DFT results

GGA-PBEsol predicts that In5P3Sb2 (Cm) (+3.6% biaxial strain in the (001) plane, other dimensions held) has a strain energy of 26.91 meV/atom and an average in-plane normal stress (+ tensile, − compressive) of 3.852 GPa.